First-principles data

Within OFR2, Ag substituting for Al in V3Al (Pm-3n) (12.5% Ag) is found to have a density of electronic states g(E) within roughly 0.4 eV on either side of the Fermi level of 1.369 states/eV per atom, a spin polarization near the Fermi level of -0.10 %, a total spin magnetic moment of the cell of 0.412 Bohr magnetons and a max. atomic spin moment m_s of 0.015 Bohr magnetons.

Within HSE06, a substitutional As impurity at the O site (As_O) (site 4 of 5) in strontium pyrotantalate (Cmcm) (1 in every 28 substituted) is found to have a calculated occupied-unoccupied gap of 1.563 eV, a total spin magnetic moment of the cell of 1 Bohr magnetons and a max. atomic spin moment m_s of 0.459 Bohr magnetons.

A substitutional Ga impurity at the Ge site (Ga_Ge) in Pd6Cu2Ge (C2/m) (1 in every 4 substituted) was studied in HSE06, where its energy of substitution equals -0.4 eV.

The (100) surface of In6P5As (C2) (12.5 Å film) was studied in PBEsol, where its conduction band minimum below the vacuum level equals 4.2 eV.

Within PBEsol, the (10-10) facet of Ba2PdSn6 (P-3m1) (film 5.9 angstroms in thickness) is found to have a density of electronic states g(E) within roughly 0.2 eV on either side of the Fermi level of 0.444 states/eV per atom.

Cd5HgSe3Te3 (P3m1) was studied in HSEsol, where its calculated width of the largest electronic gap close to E_F equals 0.533 eV and its calculated occupied-unoccupied gap equals 0.533 eV.

Within PBEsol, a neutral vacant As site (Va_As) (site 2 of 3) in In5GaP3As3 (Cm) (36-atom host supercell) is found to have a calculated width of the largest electronic gap close to E_F of 0.540 eV and a calculated occupied-unoccupied gap of 0.000 eV.

Within TASK, the (110) facet of SrGeN2 (I-42d) (film 4.0 angstroms in thickness) is found to have a calculated band gap of 2.6 eV.